Computed values

Calculations on Zr on In's site in zinc-blende InAs in F-43m with HSE yield a nearest-neighbour distance d_NN of Zr (neighbour: As), charge +1 of 2.61 Å and an off-center distance of the Zr dopant, charge state +1 of 0.11 Å.